With optB88-vdW//r2SCAN+rVV10, we obtain for the reaction C8H18O3P* + H2O → OctPO3H2 + OH* at a full inhibitor layer of octylphosphonic acid (bound by OctPO3H2 + OH* → PC8H17O3* + H* + H2O; 5.0 per nm²) on a-HfO<sub>2</sub> (6.7 OH/nm²) (1.19 nm² cell) (remark: r2SCAN+rVV10 missed its lab check on layers' densities and losses; one patch of a glass that a learned potential made; other bonds change too) a reaction energy (from the separated reactants to the adsorbed products) of 0.09 eV, a reaction energy (from the separated reactants to the separated products) of 1.97 eV and a desorption energy of the gaseous product of 1.88 eV.

With rev-vdW-DF2//r2SCAN+rVV10, we obtain for Si(NCO)4 adsorbed on a full inhibitor layer of (dimethylamino)trimethylsilane (bound by SiMe3(NMe2) + H* → SiC3H9* + C2H7N; 2.8 per nm²), less one molecule per cell, on a-SiO<sub>2</sub> (4.1 OH/nm²) (1.45 nm² cell) (remark: not checked against measurements; one patch of a glass that a learned potential made; the slab has a lower form) a molecular adsorption energy (negative if bound) of -0.74 eV.

Calculations on the reaction Ru(tmm)(CO)3 → Ru(tmm)(CO)2* + CO* (Ru(tmm)(CO)3 = tricarbonyl(trimethylenemethane)ruthenium) at a full inhibitor layer of butyl(dimethylamino)dimethylsilane (bound by SiMe2(nBu)(NMe2) → SiC8H20N* + ½ H2; 1.9 per nm²) on clean (0001) surface of ruthenium (1.57 nm² cell) with r2SCAN+rVV10 (remark: the inhibitors move aside, over an unknown barrier) yield a reacting Ru-C distance at the transition state (shorter of two) of 1.88 Å, a reacting Ru-C distance at the transition state (longer of two) of 2.67 Å and a reacting Ru-Ru distance at the transition state of 2.68 Å.

With optB88-vdW//r2SCAN+rVV10, we obtain for the reaction SiH(NMe2)3 → SiH(NMe2)2* + NMe2* (SiH(NMe2)3 = tris(dimethylamino)silane) at a full inhibitor layer of (dimethylamino)trimethylsilane (bound by SiMe3(NMe2) → SiC5H14N* + ½ H2; 2.0 per nm²) on clean (110) surface of tungsten (1.48 nm² cell) (remark: not checked against measurements; other bonds change too; the inhibitors move aside, over an unknown barrier; the top may be a constrained point on the way into the layer) a transition-state energy (relative to the separated reactants) of 0.63 eV and a shift of the transition-state energy by the inhibitor (inhibited less uninhibited surface, each at its best site) of 2.24 eV.

Calculations on the reaction Ru(EtCp)(NC4H4) → C11H12NRu* + H* (by C-H scission, with the H going to the surface's N; Ru(EtCp)(NC4H4) = (ethylcyclopentadienyl)(pyrrolyl)ruthenium) on pristine TiN(100) (1.16 nm² cell) with r2SCAN+rVV10 yield a length of the new H-N bond in the product of 1.03 Å.